r²SCAN predicts that trigonal MgPb3Sn2S6 in P3m1 ((0001)-plane biaxial strain: -1%) has a strain energy per atom of 1.480 meV atom⁻¹ and an average in-plane stress (tensile positive) of -0.935 GPa.
AM05 predicts that rhombohedral SrPd4O8 in R-3m ((0001)-plane biaxial strain: -3%) has a strain energy per atom of 16.74 meV atom⁻¹ and an average in-plane stress (tensile positive) of -6.194 GPa.
PBEsol predicts that rhombohedral BaBiO3 in R-3 (+3.6% shear strain between [0001] and [11-20]) (remark: doubtful: the cells may differ in a second way, such as a distortion that only some of them made, so their differences needn't come from the stated change) has a strain energy per atom of 1.050 meV atom⁻¹.
PET-OMat-S+D3(BJ) (machine-learned potential) predicts that rhombohedral As2SSe2 in R-3m (-1.2% uniaxial strain parallel to [11-20]) has a strain energy per atom of 0.824 meV atom⁻¹ and a uniaxial stress (tension positive) of -1.002 GPa.
r²SCAN predicts that orthorhombic Au2CdGeS4 in Pmn21 (biaxially strained by +1.6% in the (100) plane, cell otherwise fixed) has a strain energy per atom of 1.733 meV atom⁻¹ and an average in-plane stress (tensile positive) of 0.810 GPa.
LDA gives trigonal Al6N2P3As in P3m1 (biaxially strained by +2% in the (0001) plane, cell otherwise fixed) a strain energy per atom of 9.216 meV atom⁻¹ and an average in-plane stress (tensile positive) of 4.255 GPa.
MACE-MPA-0 (machine-learned potential) gives hexagonal TiSiC2 in P63mc (shear strain of +1.2% between the [0001] and [11-20] directions) a strain energy per atom of 0.332 meV atom⁻¹ and a shear stress of 0.761 GPa.
rigid-ion Morse (force field) predicts that tetragonal BaCu2O2 in I41/amd ((110)-plane biaxial strain: +3%) (remark: doubtful: it relaxed to a cell whose proportions differ from the given one's by over 8%) has a strain energy per atom of 7.254 meV atom⁻¹ and an average in-plane stress (tensile positive) of 2.378 GPa.
PBEsol gives a sheet of SnS2 (+2% biaxial strain in its plane) a strain energy per atom of 8.190 meV atom⁻¹ and a mean normal membrane stress (tension positive) of 1.633 N/m.
PET-OMat-S (machine-learned potential) gives cubic ordered K0.75Na0.25NbO3 in Im-3m ((111)-plane biaxial strain: -2.4%) a strain energy per atom of 14.66 meV atom⁻¹ and an average in-plane stress (tensile positive) of -7.506 GPa.
MS2 gives hexagonal BaAl2O4 in P6322 (+1.2% uniaxial strain parallel to [0001]) a strain energy per atom of 1.200 meV atom⁻¹ and a uniaxial stress (tension positive) of 2.364 GPa.
r²SCAN gives trigonal LaPtSbO6 in P312 ((10-10)-plane biaxial strain: -1.6%) a strain energy per atom of 4.685 meV atom⁻¹ and an average in-plane stress (tensile positive) of -3.153 GPa.
r²SCAN gives monoclinic LaSc3As4Se4 in Pm (biaxially strained by +2.25% in the (010) plane, cell otherwise fixed) a strain energy per atom of 10.14 meV atom⁻¹ and an average in-plane stress (tensile positive) of 3.207 GPa.
PET-MAD-S 1.6 (machine-learned potential) gives monoclinic WCr10 in C2/m ((010)-plane biaxial strain: -0.5%) a strain energy per atom of 0.916 meV atom⁻¹ and an average in-plane stress (tensile positive) of -2.389 GPa.
PBEsol gives KRb3Li4Te4 in I4mm (-1.5% biaxial strain in the (001) plane) a strain energy per atom of 1.550 meV atom⁻¹ and an average in-plane stress (tensile positive) of -0.549 GPa.
PBEsol predicts that tetragonal CoNiP in P4/nmm ((100)-plane biaxial strain: +3%) has a strain energy per atom of 18.54 meV atom⁻¹ and an average in-plane stress (tensile positive) of 8.943 GPa.
PET-OMAD-S+D3(BJ) (machine-learned potential) predicts that rhombohedral SnSc6Te10 in R-3m ((0001)-plane biaxial strain: -1.5%) has a strain energy per atom of 3.158 meV atom⁻¹ and an average in-plane stress (tensile positive) of -1.256 GPa.
WC predicts that orthorhombic Pb3SnSe3Te in Amm2 ((001)-plane biaxial strain: -2%) has a strain energy per atom of 7.849 meV atom⁻¹ and an average in-plane stress (tensile positive) of -2.187 GPa.
LDA gives BaRh3Zn2 in P6/mmm (-3.6% biaxial strain in the (0001) plane) a strain energy per atom of 36.55 meV atom⁻¹ and an average in-plane stress (tensile positive) of -9.979 GPa.
r2SCAN+rVV10 gives ZnSnSCl2 in Cmcm (-1.6% uniaxial strain along [001]) a strain energy per atom of 0.858 meV atom⁻¹ and a uniaxial stress (tension positive) of -0.641 GPa.
GFN1-xTB (tight binding) gives monoclinic Ga2AlP3 in Cm ((010)-plane biaxial strain: +2%) a strain energy per atom of 7.696 meV atom⁻¹ and an average in-plane stress (tensile positive) of 2.736 GPa.
PET-OMat-S (machine-learned potential) gives A15 Nb3Au (+0.75% uniaxial strain parallel to [001]) a strain energy per atom of 0.646 meV atom⁻¹ and a uniaxial stress (tension positive) of 1.532 GPa.
r²SCAN gives monoclinic Pd8Sn3 in C2/m (+4.5% uniaxial deformation along [100], cell otherwise fixed) (remark: doubtful) a strain energy per atom of 19.55 meV atom⁻¹.
PBEsol gives K2LiAg3V2O8 in P-4 (-1% biaxial strain in the (001) plane) a strain energy per atom of 0.405 meV atom⁻¹ and an average in-plane stress (tensile positive) of -0.450 GPa.
PET-OMat-S+D3(BJ) (machine-learned potential) predicts that WSSe in P3m1 (+0.75% biaxial strain in the (0001) plane) has a strain energy per atom of 1.483 meV atom⁻¹ and an average in-plane stress (tensile positive) of 1.741 GPa.
vdW-DF-C09 predicts that tetragonal BaTiO3 in P4mm (+2.4% uniaxial deformation along [110], cell otherwise fixed) has a strain energy per atom of 7.254 meV atom⁻¹ and a uniaxial stress (tension positive) of 7.541 GPa.
PET-OMAD-S (machine-learned potential) gives BaZrF6 in Fm-3m (-1.5% biaxial strain in the (110) plane) a strain energy per atom of 2.275 meV atom⁻¹ and an average in-plane stress (tensile positive) of -1.037 GPa.
LDA gives hexagonal CrIr3 in P63/mmc (+2.25% uniaxial deformation along [0001], cell otherwise fixed) (remark: doubtful) a strain energy per atom of 14.45 meV atom⁻¹ and a uniaxial stress (tension positive) of 15.34 GPa.
r²SCAN gives trigonal ScHfTaO6 in P-31c ((0001)-plane biaxial strain: -1.5%) a strain energy per atom of 7.309 meV atom⁻¹ and an average in-plane stress (tensile positive) of -6.308 GPa.
HISS predicts that Ba3BiAs4 in Immm (+2.25% uniaxial strain along [001]) has a strain energy per atom of 2.650 meV atom⁻¹ and a uniaxial stress (tension positive) of 1.134 GPa.
HSE06 predicts that tetragonal TaP in I41md (-0.8% uniaxial strain parallel to [110]) has a strain energy per atom of 1.439 meV atom⁻¹ and a uniaxial stress (tension positive) of -3.698 GPa.
SOGGA predicts that rhombohedral ordered In0.6Al0.4P0.4Sb0.6 in R3m (+2.4% uniaxial deformation along [1-100], cell otherwise fixed) has a strain energy per atom of 4.416 meV atom⁻¹ and a uniaxial stress (tension positive) of 2.148 GPa.